DFT results

[DFT (r2SCAN)] GaAl2InAsSb3 [Pm]: lowest optical phonon frequency at Γ (imaginary shown as negative) = 37.74 1/cm
[PET-OMat-S (machine-learned potential)] IrRhBaSi2 [I-4m2]: lowest optical phonon frequency at Γ (imaginary shown as negative) = 85.89 1/cm
[SevenNet-l3i5 (machine-learned potential)] IrBaSiO6 [P312]: lowest optical phonon frequency at Γ (imaginary shown as negative) = 84.97 1/cm
[PET-OMat-S+D3(BJ) (machine-learned potential)] Zn5Cd3S5Se3 [P3m1]: lowest optical phonon frequency at Γ (imaginary shown as negative) = 22.79 1/cm
[DFT-PBEsol] TaAg3Se2Te2 [Cmm2]: lowest optical phonon frequency at Γ (imaginary shown as negative) = 38.29 1/cm, average ε∞ = 6.670, mean κ_lat (T = 300 K) = 2.460 W/mK, orientation-averaged phonon thermal conductivity at 300 K for isotopically pure material = 2.473 W/mK, n_avg (long-wavelength limit, mean over directions) = 2.583
[HISS] In2RhLa [Cmcm]: lowest optical phonon frequency at Γ (imaginary shown as negative) = 77.80 1/cm
[DFT-PBEsol] CrZr4 [R-3m]: lowest optical phonon frequency at Γ (imaginary shown as negative) = 96.15 1/cm
[DFT (r2SCAN)] TiPdCuAu [I-4m2]: lowest optical phonon frequency at Γ (imaginary shown as negative) = 126.5 1/cm
[BEEF-vdW] SrCsH2F [P4/mmm]: lowest optical phonon frequency at Γ (imaginary shown as negative) = 56.56 1/cm
[hybrid DFT (HSE06)] Sc2Ba2O5 [P4/mmm]: lowest optical phonon frequency at Γ (imaginary shown as negative) = 66.83 1/cm
[DFT-PBEsol] SrSnSeO6 [P312], on the lattice of CaSnSeO6: lowest optical phonon frequency at Γ (imaginary shown as negative) = 94.48 1/cm, average ε∞ = 3.704, n_avg (long-wavelength limit, mean over directions) = 1.924, birefringence (ne − no) = -0.186
[vdW-DF] Cs2Li2SeTe [P4mm]: lowest optical phonon frequency at Γ (imaginary shown as negative) = 51.27 1/cm
[DFT-PBEsol] BiPb2Sr [P4/mmm], under biaxial strain of +0.8% in the (110) plane: lowest optical phonon frequency at Γ (imaginary shown as negative) = 34.21 1/cm
[r²SCAN+D4] InAsS4 [I-4]: lowest optical phonon frequency at Γ (imaginary shown as negative) = 78.72 1/cm, average ε∞ = 5.429, n_avg (long-wavelength limit, mean over directions) = 2.330, birefringence (ne − no) = 0.067
[hybrid DFT (HSE06)] L12 Ir3Ta [Pm-3m]: lowest optical phonon frequency at Γ (imaginary shown as negative) = 127.7 1/cm
[DFT-PBEsol] In4NSbPAs [Cm], -0.75% uniaxial strain along [010]: lowest optical phonon frequency at Γ (imaginary shown as negative) = 36.95 1/cm
[DFT-PBEsol] SbGaPAs [R3m]: lowest optical phonon frequency at Γ (imaginary shown as negative) = -25.11 1/cm
[DFT (r2SCAN)] NiLiPd6Pt4 [I4/mmm]: lowest optical phonon frequency at Γ (imaginary shown as negative) = 60.60 1/cm
[r²SCAN+D3(BJ)] PtSrTeO6 [P312], under biaxial strain of -1.5% in the (0001) plane: lowest optical phonon frequency at Γ (imaginary shown as negative) = 129.9 1/cm, average ε∞ = 3.993, n_avg (long-wavelength limit, mean over directions) = 1.998, birefringence (ne − no) = -0.357
[hybrid DFT (HSE06)] PdKCsC2 [P3m1]: lowest optical phonon frequency at Γ (imaginary shown as negative) = 36.04 1/cm
[DFT-PBEsol] SnPbBa2Se3S [Pm], constrained to the Ba2CaSnSe3S lattice: lowest optical phonon frequency at Γ (imaginary shown as negative) = 21.42 1/cm
[r²SCAN+D3(BJ)-ATM] K2HgSiS3Se [Cm]: lowest optical phonon frequency at Γ (imaginary shown as negative) = 43.27 1/cm, average ε∞ = 4.847, n_avg (long-wavelength limit, mean over directions) = 2.202
[DFT-PBEsol] Hg2Zn3S2Se3 [R3m]: lowest optical phonon frequency at Γ (imaginary shown as negative) = 21.17 1/cm
[DFT (r2SCAN)] K2GeH6 [P-3m1]: lowest optical phonon frequency at Γ (imaginary shown as negative) = 111.7 1/cm, average ε∞ = 3.358, n_avg (long-wavelength limit, mean over directions) = 1.833